First-principles data

Compound	Symmetry	Functional	Density [g/cm³]	Energy above competing phases [meV/atom]	Cohesive energy [eV/atom]
La₂MgGeO₆	R3̄	DFT (r2SCAN)	6.66	-26	6.15